Computed values

amorphous HfO2-Ta2O5-La2O3 (molar ratio 93.6:3.7:2.7) / DFT-r2SCAN (remark: a learned potential made the glass) / static dielectric constant 18.8
amorphous Si0.39Y0.36Al0.25O1.23N0.31 / r2SCAN with HSE06's shift (remark: a learned potential made the glass) / calculated Tauc gap 5.14 eV / refractive index at 633 nm 1.836
amorphous MgO-SiO2-TiO2 (molar ratio 54:37:9) / DFT-r2SCAN (remark: a learned potential made the glass) / calculated gap with tail states 3.57 eV
amorphous Te66As34 / r2SCAN+rVV10 (remark: a learned potential made the glass) / density 5.462 g/cm³ / Young's modulus 19.7 GPa / mean coordination 2.44 / mean bond length 2.688 Å / formation energy 0.120 eV/atom
amorphous TiO2 / r2SCAN+rVV10 (remark: a learned potential made the glass) / density 3.936 g/cm³ / Young's modulus 125 GPa / mean coordination of the cations 5.68 / mean bond length 1.943 Å / formation energy -3.29 eV/atom
amorphous Se36Ge33Te31 / r2SCAN with HSE06's shift (remark: a learned potential made the glass; this method failed a lab check: Tauc gap, between like materials) / calculated Tauc gap 0.991 eV
amorphous In2O3-ZnO (34.2 mol% In2O3, balance ZnO) / r2SCAN with HSE06's shift (remark: a learned potential made the glass) / refractive index at 633 nm 2.165
amorphous Ga2O3-SnO2-Al2O3-ZnO (molar ratio 17.3:34.7:16:32) / r2SCAN with HSE06's shift (remark: a learned potential made the glass) / refractive index at 633 nm 1.921
amorphous SiO2-SrO (molar ratio 89:11) / r2SCAN+rVV10 (remark: a learned potential made the glass) / density 2.490 g/cm³ / Young's modulus 64.9 GPa / mean coordination of the cations 4.22 / mean bond length 1.771 Å / formation energy -3.01 eV/atom
amorphous Bi2O3-La2O3-WO3-TeO2 (molar ratio 13.1:11.9:13.7:61.2) / r2SCAN with HSE06's shift (remark: a learned potential made the glass) / calculated Tauc gap 3.77 eV / refractive index at 633 nm 2.131
amorphous ZnO-Ga2O3 (molar ratio 78:22) / r2SCAN with HSE06's shift (remark: a learned potential made the glass) / refractive index at 633 nm 1.978
amorphous Zr50B33Hf17 / DFT-r2SCAN (remark: a learned potential made the glass) / density 7.642 g/cm³ / mean coordination 11.4 / mean bond length 2.879 Å / formation energy -0.233 eV/atom
amorphous Si62Al38 oxide / r2SCAN+rVV10 (remark: a learned potential made the glass) / density 2.330 g/cm³ / Young's modulus 74.2 GPa / mean coordination of the cations 4.06 / mean bond length 1.673 Å / formation energy -3.01 eV/atom
amorphous Ta2O5-Al2O3-Y2O3 (molar ratio 71:17:12) / DFT-r2SCAN (remark: a learned potential made the glass) / static dielectric constant 14.7
amorphous HfO2-MgO-ZrO2-Nb2O5 (molar ratio 52.1:26.6:14.9:6.4) / DFT-r2SCAN (remark: a learned potential made the glass) / static dielectric constant 18.9
amorphous Ta2O5-Al2O3-WO3 (molar ratio 68.9:19.8:11.3) / DFT-r2SCAN (remark: a learned potential made the glass) / static dielectric constant 14.8
amorphous In2O3-SnO2-Ga2O3 (34.1 mol% In2O3 and 17.4 mol% Ga2O3, balance SnO2) / r2SCAN+rVV10 (remark: a learned potential made the glass) / density 6.448 g/cm³ / Young's modulus 120 GPa / mean coordination of the cations 5.55 / mean bond length 2.081 Å / formation energy -1.82 eV/atom
amorphous ZrO2-La2O3-HfO2-TiO2 (molar ratio 59.9:13:13.6:13.6) / r2SCAN with HSE06's shift (remark: a learned potential made the glass) / calculated Tauc gap 4.63 eV / refractive index at 633 nm 2.146
amorphous B2O3-SiO2 (molar ratio 43.9:56.1) / r2SCAN+rVV10 (remark: a learned potential made the glass) / density 1.972 g/cm³ / Young's modulus 36.7 GPa / mean coordination of the cations 3.39 / mean bond length 1.483 Å / formation energy -2.71 eV/atom
amorphous Ge33Se47Te20 / DFT-r2SCAN (remark: a learned potential made the glass) / static dielectric constant 11.8
amorphous Se44Ge26As24Ga6 / a learned potential / density 4.562 g/cm³ / number density 36.24 atoms/nm³ / mean coordination 2.944
amorphous In0.78Ga0.22O1.5 / DFT-r2SCAN (remark: a learned potential made the glass) / static dielectric constant 15.9
amorphous Si75Ba15Al10 oxynitride with 16% N / r2SCAN with HSE06's shift (remark: a learned potential made the glass) / calculated Tauc gap 5.69 eV / refractive index at 633 nm 1.623
amorphous Al74Ti13Ta7Zr6 oxide / r2SCAN+rVV10 (remark: a learned potential made the glass) / density 4.004 g/cm³ / Young's modulus 146 GPa / mean coordination of the cations 4.95 / mean bond length 1.870 Å / formation energy -3.24 eV/atom
amorphous Si0.81Zr0.1B0.09O1.52N0.29 / DFT-r2SCAN (remark: a learned potential made the glass) / static dielectric constant 5.34
amorphous Ga62Zn38 oxide / r2SCAN with HSE06's shift (remark: a learned potential made the glass) / refractive index at 633 nm 1.910
amorphous Si0.51La0.3Zr0.19O1.02N0.55 / r2SCAN with HSE06's shift (remark: a learned potential made the glass) / calculated Tauc gap 4.02 eV / refractive index at 633 nm 2.037
amorphous As33Se31Te24Ga12 / r2SCAN+rVV10 (remark: a learned potential made the glass) / density 4.932 g/cm³ / Young's modulus 21.4 GPa / mean coordination 2.69 / mean bond length 2.519 Å / formation energy -0.115 eV/atom
amorphous Te35Ge34Se20P11 / r2SCAN with HSE06's shift (remark: a learned potential made the glass; this method failed a lab check: Tauc gap, between like materials) / calculated Tauc gap 0.628 eV
amorphous Te62Ge22Se16 / r2SCAN with HSE06's shift (remark: a learned potential made the glass) / refractive index at 1550 nm 4.137
amorphous Sb27As17Ge12Se44 / r2SCAN with HSE06's shift (remark: a learned potential made the glass) / refractive index at 1550 nm 3.473
amorphous HfO2-Al2O3 (molar ratio 71.8:28.2) / DFT-r2SCAN (remark: a learned potential made the glass) / static dielectric constant 15.4